Computed values

InAg2Zr (Fm-3m) was studied in HISS, where its calculated Eg equals 0.00 eV. Within DFT-PBEsol, Bi substituting for Sn in antiperovskite Ca3SnO (Pm-3m) (12.5% Bi) is found to have a calculated E_LUMO − E_HOMO of 0.000 eV. Within DFT-r2SCAN, Ru2CuAl3 (P4/mmm) is found to have a formation enthalpy of -0.64 eV atom⁻¹. Within r2SCAN+D4, an aluminum atom occupying a zinc lattice site (site 5 of 6) in Zn8SeTe7 (Pmm2) (1 in 16) is found to have a calculated widest DOS gap near the Fermi level EF of 1.600 eV and a calculated E_LUMO − E_HOMO of 0.000 eV. Pd9Nb2Y (P4/mmm) was studied in rMS-RPBEl, where its electronic density of states near the Fermi level (within about 0.4 eV) equals 0.870 states/eV per atom. GaNiV4 (Cmmm) was studied in DFT-PBEsol, where its volume equals 12.6 Å^3/atom. Within DFT-r2SCAN, a (100)-oriented surface of PtIr8 (I4/mmm) (8.1 Å film) is found to have a nearest-neighbor distance averaged over all atoms of 2.603 Å, a z_max − z_min of the slab's atomic positions of 6.515 Å and a shortest interatomic distance of 2.561 Å. Within DFT-PBEsol, the (100) surface of LiCaBi (Pnma) (7.7 Å film) is found to have an electron affinity of 3.08 eV. A (110)-oriented surface of Al2RhRu (Fm-3m) (8.4 Å film) was studied in DFT-r2SCAN, where its electronic density of states near the Fermi level (within about 0.2 eV) equals 0.436 states/eV per atom. Within DFT-HSE06, a (100)-oriented surface of AlIn2AsSb2 (I-4m2) (4.4 Å film) is found to have a calculated min. direct gap of 1.561 eV. A (010)-oriented surface of MoZrSi (Pnma) (5.2 Å film) was studied in DFT-HSE06, where its electronic density of states near the Fermi level (within about 0.2 eV) equals 0.653 states/eV per atom. PdRh2Ru (P4/mmm) was studied in r2SCAN+SOC, where its electronic density of states near the Fermi level (within about 0.2 eV) equals 1.121 states/eV per atom and its mean magnitude of the group velocity on the Fermi surface equals 4.479 10⁵ m/s. A lead atom occupying a germanium lattice site (next to 4 Co) in Co3RuSr2Ge4 (C222) (1 in 12) was studied in PET-MAD-S 1.6 (machine-learned potential), where its substitutional energy equals 1.34 eV. Within HSE06+D3, a two-dimensional structure of Pb2MgI6 (C2/m) (1 layer) is found to have an electron affinity of 3.32 eV. Within AM05, a neutral antimony vacancy defect in MnLiSb (P4/nmm) (24-atom cell) (remark: doubtful) is found to have a total spin moment ms of the cell of 0.251 μ_B and a largest local magnetic moment (spin contribution) of 4.081 μ_B. Within rVV10, a sheet of ZrSn2S2Se4 (C2/m) (2 layers) is found to have a cleaving energy of 0.38 J/m2.